With HSE06@PBE, we obtain for a sheet of BiSbS3 an EA of 4.11 eV.

With LDA, we obtain for a freestanding sheet of ordered Sb₂Se₁.₅Te₁.₅ (in-plane εxx = εyy = +1.5%) (remark: doubtful: the gap is so narrow that the bands may be inverted) a hole conductivity effective mass (directional harmonic mean) of 0.461 m0.